DFT results

## amorphous In-Ga-Zn oxide (In:Ga:Zn = 2:2:1), In atom (bonded to 5 O; 3.17 Å from the defect) at interstitial H (charge -1; as H on metal; nearest metals In at 1.7 Å, In at 3.1 Å, In at 3.2 Å, Ga at 3.4 Å and Ga at 3.5 Å)
r2SCAN results
remark: such values missed their lab check, which had only other elements; a learned potential made the glass; usually not the lowest form at this charge; includes a lasting rearrangement of the glass
¹¹⁵In C_Q: -233 MHz
EFG asymmetry parameter η: 0.53

## InGaZnO4 quenched into the amorphous state at 270 K ps⁻¹, In atom (bonded to 5 O; 3.36 Å from the defect) at an O vacancy holding one H (charge -1; as H on metal; the missing O was bonded to 2 In and 2 Zn; nearest metals Zn at 1.8 Å, In at 2.1 Å, Zn at 2.1 Å, In at 2.4 Å and Ga at 3.3 Å)
HSE06 on r2SCAN geometries results
remark: such values missed their lab check, which had only other elements; a learned potential made the glass; it may ionize in a larger cell; metals trap two of the electrons, and in HSE06 such forms are almost never as stable as charge +1
¹¹⁵In C_Q: 279 MHz

## amorphous multicomponent oxide with In, Ga and Zn cations in a mole ratio of 1:2:1, In atom (bonded to 6 O; 3.11 Å from the defect) at interstitial H (charge -1; as H on metal; nearest metals In at 1.8 Å, Ga at 2.2 Å, Ga at 2.7 Å, Zn at 3.1 Å and In at 3.1 Å)
HSE06 on r2SCAN geometries results
remark: such values missed their lab check, which had only other elements; a learned potential made the glass; usually not the lowest form at this charge
¹¹⁵In C_Q: -182 MHz

## amorphous form of In2O3, In atom (bonded to 5 O; 2.95 Å from the defect) at an O vacancy holding two H (charge +2; as one H on metal and a hydroxyl; the missing O was bonded to 4 In; nearest metals In at 2.1 Å, In at 2.5 Å, In at 2.8 Å, In at 2.9 Å and In at 3.5 Å)
r2SCAN results
remark: such values missed their lab check, which had only other elements; a learned potential made the glass
¹¹⁵In C_Q: 279 MHz
EFG asymmetry parameter η: 0.51

## amorphous multicomponent oxide with In, Ga and Zn cations in a mole ratio of 4:1:1, In atom (bonded to 5 O; to 4 O without the defect; 3.70 Å from the defect) at an O vacancy holding two H (charge 0; as two H on metals; the missing O was bonded to 4 In; nearest metals In at 2.2 Å, In at 2.2 Å, In at 2.2 Å, In at 2.3 Å and In at 3.7 Å)
LAK on r2SCAN geometries results
remark: such values missed their lab check, which had only other elements; a learned potential made the glass; includes a lasting rearrangement of the glass
¹¹⁵In C_Q: 216 MHz

## non-crystalline In-Zn oxide of metal composition In:Zn = 1:3, In atom (bonded to 6 O; 3.02 Å from the defect) at interstitial H (charge -1; as a hydroxyl; nearest metals Zn at 2.6 Å, In at 2.7 Å, In at 2.8 Å, Zn at 2.9 Å and Zn at 2.9 Å)
r2SCAN results
remark: such values missed their lab check, which had only other elements; a learned potential made the glass; it may ionize in a larger cell; metals trap two of the electrons, and in HSE06 such forms are almost never as stable as charge +1
¹¹⁵In C_Q: 267 MHz
EFG asymmetry parameter η: 0.20

## amorphous In-Ga oxide (In:Ga = 3:1), In atom (bonded to 6 O; 2.65 Å from the defect) at interstitial H (charge -1; as a hydroxyl; nearest metals In at 2.6 Å, Ga at 2.8 Å, Ga at 2.8 Å, In at 2.9 Å and Ga at 3.0 Å)
LAK on r2SCAN geometries results
remark: such values missed their lab check, which had only other elements; a learned potential made the glass; it may ionize in a larger cell; metals trap two of the electrons, and in HSE06 such forms are almost never as stable as charge +1; the sign means little, as η is near 1
¹¹⁵In C_Q: -101 MHz

## non-crystalline In-Zn oxide of metal composition In:Zn = 1:2, In atom (bonded to 6 O; 3.82 Å from the defect) at interstitial H (charge -1; as a hydroxyl; nearest metals Zn at 2.4 Å, Zn at 2.5 Å, In at 2.6 Å, In at 2.6 Å and In at 2.8 Å)
r2SCAN results
remark: such values missed their lab check, which had only other elements; a learned potential made the glass; it may ionize in a larger cell; metals trap two of the electrons, and in HSE06 such forms are almost never as stable as charge +1; includes a lasting rearrangement of the glass
¹¹⁵In C_Q: 297 MHz
EFG asymmetry parameter η: 0.87

## amorphous multicomponent oxide with In, Ga and Zn cations in a mole ratio of 2:1:2, In atom (bonded to 5 O at 2.09 to 2.27 Å), defect-free, melt-quenched sample 1
r2SCAN with semicore states results
remark: such values missed their lab check, which had only other elements; a learned potential made the glass
¹¹⁵In C_Q: 330 MHz

## non-crystalline In-Ga oxide of metal composition In:Ga = 1:1, In atom (bonded to 6 O; 3.98 Å from the defect) at an O vacancy holding two H (charge 0; as two H on metals; the missing O was bonded to 2 In and 1 Ga; nearest metals Ga at 1.9 Å, In at 2.1 Å, In at 2.2 Å, Ga at 3.6 Å and In at 3.7 Å)
r2SCAN results
remark: such values missed their lab check, which had only other elements; a learned potential made the glass
¹¹⁵In C_Q: 232 MHz
EFG asymmetry parameter η: 0.41

## amorphous In-Ga-Zn oxide (In:Ga:Zn = 3:1:2), In atom (bonded to 5 O at 2.10 to 2.28 Å), defect-free, quenched sample 5
r2SCAN results
remark: such values missed their lab check, which had only other elements; a learned potential made the glass
¹¹⁵In C_Q: -129 MHz
EFG asymmetry parameter η: 0.43

## non-crystalline In-Zn oxide of metal composition In:Zn = 1:1, In atom (neighbours O at 2.03, 2.11, 2.15, 2.27, 2.44 and 2.52 Å; nearest metal Zn at 3.27 Å; 2.04 Å from the defect) at an O vacancy (charge +2; the missing O was bonded to 3 In and 2 Zn; nearest metals In at 2.0 Å, In at 2.4 Å, Zn at 2.5 Å, Zn at 2.7 Å and In at 2.7 Å)
r2SCAN results
remark: such values missed their lab check, which had only other elements; a learned potential made the glass
¹¹⁵In C_Q: -336 MHz
EFG asymmetry parameter η: 0.61

## amorphous multicomponent oxide with In, Ga and Zn cations in a mole ratio of 5:1:3, In atom (bonded to 5 O at 2.09 to 2.27 Å), defect-free, melt-quenched sample 1
r2SCAN with semicore states results
remark: such values missed their lab check, which had only other elements; a learned potential made the glass; the sign means little, as η is near 1
¹¹⁵In C_Q: 256 MHz

## amorphous In-Ga-Zn oxide (In:Ga:Zn = 1:1:2), In atom (bonded to 6 O at 2.07 to 2.41 Å), defect-free, quenched sample 3
LAK on r2SCAN geometries results
remark: such values missed their lab check, which had only other elements; a learned potential made the glass
¹¹⁵In C_Q: 297 MHz

## amorphous multicomponent oxide with In, Ga and Zn cations in a mole ratio of 2:1:1, In atom (bonded to 5 O at 2.11 to 2.18 Å), defect-free, melt-quenched sample 4
r2SCAN results
remark: such values missed their lab check, which had only other elements; a learned potential made the glass
¹¹⁵In C_Q: 270 MHz
EFG asymmetry parameter η: 0.61

## amorphous multicomponent oxide with In, Ga and Zn cations in a mole ratio of 4:2:3, In atom (bonded to 5 O; 3.76 Å from the defect) at an O vacancy holding one H (charge +1; as H on metal; the missing O was bonded to 1 In, 1 Ga and 2 Zn; nearest metals Zn at 1.9 Å, Zn at 2.0 Å, Ga at 2.9 Å, Ga at 3.0 Å and In at 3.7 Å)
LAK on r2SCAN geometries results
remark: such values missed their lab check, which had only other elements; a learned potential made the glass; includes a lasting rearrangement of the glass
¹¹⁵In C_Q: 242 MHz

## non-crystalline In-Zn oxide of metal composition In:Zn = 1:5, In atom (bonded to 5 O at 2.06 to 2.30 Å), defect-free, melt-quenched sample 1
r2SCAN results
remark: such values missed their lab check, which had only other elements; a learned potential made the glass
¹¹⁵In C_Q: -221 MHz
EFG asymmetry parameter η: 0.71

## amorphous multicomponent oxide with In, Ga and Zn cations in a mole ratio of 1:1:4, In atom (bonded to 6 O at 2.15 to 2.32 Å), defect-free, melt-quenched sample 1
HSE06 on r2SCAN geometries results
remark: such values missed their lab check, which had only other elements; a learned potential made the glass
¹¹⁵In C_Q: 148 MHz

## amorphous In-Ga-Zn oxide (In:Ga:Zn = 1:3:6), In atom (bonded to 5 O; 3.98 Å from the defect) at an O vacancy (charge 0; the missing O was bonded to 4 Zn; nearest metals Zn at 1.6 Å, Zn at 1.7 Å, Zn at 1.8 Å, Zn at 1.9 Å and Zn at 2.7 Å)
HSE06 on r2SCAN geometries results
remark: such values missed their lab check, which had only other elements; a learned potential made the glass; the sign means little, as η is near 1
¹¹⁵In C_Q: -271 MHz

## amorphous multicomponent oxide with In, Ga and Zn cations in a mole ratio of 10:1:1, In atom (bonded to 6 O at 2.12 to 2.30 Å), defect-free, melt-quenched sample 3
HSE06 on r2SCAN geometries results
remark: such values missed their lab check, which had only other elements; a learned potential made the glass
¹¹⁵In C_Q: -149 MHz

## amorphous In-Ga-Zn oxide (In:Ga:Zn = 3:1:1), In atom (bonded to 6 O; 3.37 Å from the defect) at an O vacancy (charge +2; the missing O was bonded to 1 In and 2 Ga; nearest metals Ga at 2.0 Å, In at 2.1 Å, Ga at 2.3 Å, Zn at 2.7 Å and In at 3.4 Å)
r2SCAN results
remark: such values missed their lab check, which had only other elements; a learned potential made the glass; the sign means little, as η is near 1
¹¹⁵In C_Q: -144 MHz
EFG asymmetry parameter η: 0.97

## amorphous In-Ga-Zn oxide (In:Ga:Zn = 1:3:2), In atom (with a share of the trapped electrons; neighbours O at 2.10, 2.10, 2.16, 2.43 and 2.59 Å; nearest metal Ga at 2.60 Å; 2.71 Å from the defect) at interstitial H (charge -1; as a hydroxyl; nearest metals Zn at 2.4 Å, In at 2.7 Å, Ga at 2.7 Å, Zn at 2.7 Å and In at 2.8 Å)
HSE06 on r2SCAN geometries results
remark: such values missed their lab check, which had only other elements; a learned potential made the glass; metals trap two of the electrons, and in HSE06 such forms are almost never as stable as charge +1; includes a lasting rearrangement of the glass
¹¹⁵In C_Q: -340 MHz
EFG asymmetry parameter η: 0.55

## amorphous In-Ga oxide (In:Ga = 1:2), In atom (bonded to 6 O at 2.11 to 2.38 Å), defect-free, quenched sample 2
r2SCAN with semicore states results
remark: such values missed their lab check, which had only other elements; a learned potential made the glass; the sign means little, as η is near 1
¹¹⁵In C_Q: 177 MHz

## non-crystalline In-Ga oxide of metal composition In:Ga = 2:1, In atom (neighbours O at 2.09, 2.12, 2.17, 2.18, 2.19 and 2.26 Å; nearest metal Ga at 2.87 Å; 2.56 Å from the defect) at interstitial H (charge +1; as a hydroxyl; nearest metals In at 2.6 Å, In at 2.6 Å, In at 2.9 Å, In at 3.2 Å and Ga at 3.4 Å)
LAK on r2SCAN geometries results
remark: such values missed their lab check, which had only other elements; a learned potential made the glass
¹¹⁵In C_Q: -141 MHz
EFG asymmetry parameter η: 0.61